DFT results

When neutral antisite germanium on the copper sublattice (Ge_Cu) (5-fold site) in GaCu₂CaGe (Imm2) (25 atoms per supercell) is calculated with DFT-PBEsol, the mean density of states in a window of roughly ±0.4 eV centred on E_F is 0.338 states/eV per atom. When IrPt11Pd8Si10 (C2) is calculated with DFT-r2SCAN, the lattice parameter a is 5.700 Å, the unit cell dimension b is 28.22 Å and the unit-cell edge length c is 5.708 Å. When In substituting for Sn in SnGeS2Se2 (P21/m) (1 in 4) is calculated with optB86b-vdW (remark: doubtful: it includes the strain energy of another functional's geometry), the energy of substitution is 0.31 eV. We ran DFT-r2SCAN on silver substituting for nickel (Ag_Ni) (next to 4 Mn, 4 Ni and 4 Pt) in Ni₄Pt₃Co₂Mn₃ (P4mm) (6.25% Ag doping) and found that its lattice parameter a is 3.770 Å, its unit-cell edge length c is 10.88 Å, its average of the 12 shortest interatomic distances from the doping site is 2.688 Å and its relative change in mean atomic volume is 1.010 %. We ran MACE-MPA-0 (machine-learned potential) on the (100) facet of PtRuTa₂ (I4/mmm) (4.0 Å slab) and found that its specific surface energy is 2.42 J m⁻². We ran r2SCAN+SOC on bismuth substituting for germanium (Bi_Ge) (site 1 of 2) in Pd₃IrGe₂Si₂ (Pm) (1 of 8 replaced) and found that its mean density of states in a window of roughly ±0.4 eV centred on E_F is 0.265 states/eV per atom. When Al₂FeSc (P4/mmm) is calculated with PET-OMat-S (machine-learned potential) (remark: doubtful: it relaxed to a cell whose proportions differ from the given one's by over 8%), the ΔH_f is -0.36 eV per atom. We ran DFT-HSE06 on the (11-20) facet of In₃CuCo (P3m1) (6.6 Å slab) and found that its work function φ is 4.35 eV. We ran HSE12s on a slab model of the (0001) surface of Bi₂Mg₃ (~14 Å thick, outermost Bi replaced by As) and found that its EA is 5.10 eV. When the (001) facet of GaCo₈ (I4/mmm) (3.5 Å slab) is calculated with HISS (remark: doubtful: the cells may be in different spin or electronic states, so their differences needn't come from the stated change), the work function φ is 4.15 eV. We ran M06-SX on a neutral Cu vacancy in Pt2CuAl (I4/mmm) (32-atom cell) and found that its mean density of states in a window of roughly ±0.4 eV centred on E_F is 0.182 states/eV per atom. We ran DFT-PBEsol on ordered Mg₀.₅Hg₀.₂₅Zn₀.₂₅Se (I-42m) and found that its ΔH_f is -0.81 eV per atom. We ran DFT-r2SCAN on the (11-20) surface of NbMoN (P3m1) (6.2 Å film) and found that its computed band gap is 0.00 eV. We ran DFT-r2SCAN on zirconium substituting for dysprosium (Zr_Dy) in Rh₂DySi₂ (I4/mmm) (1 of 5 replaced) and found that its mean density of states in a window of roughly ±0.4 eV centred on E_F is 0.545 states/eV per atom, its spin polarisation in the vicinity of the Fermi level is -30.17 %, its total spin magnetic moment of the cell is 19.44 μB and its largest atomic spin magnetic moment is 4.701 μB. When a 2D slab of Ge₂O₃ is calculated with rMS-RPBEl, the EA is 1.91 eV. When Rh₄Cr₃ (I4/mmm) is calculated with mBEEF, the computed band gap is 0.00 eV.